In2Cr6Se5S7 (space group Imm2, No. 44) was studied in r²SCAN, where its density ρ equals 4.46 g cm⁻³ and its energy relative to competing phases equals 23 meV atom⁻¹.